DFT results

Within SevenNet-l3i5 (machine-learned potential), BaYLiAg (space group I4/mmm, #139) is found to have a K0 of 24 GPa.

Within GGA-PBEsol, Ti2N2O (space group I4/mmm, #139) is found to have a K0 of 179 GPa.

In4AlAsBi4 (space group R3m, #160) was studied in GGA-PBEsol, where its K0 equals 39 GPa.

Within GGA-PBEsol, Pt3Ni2Au (space group P4/mmm, #123) is found to have a K0 of 240 GPa.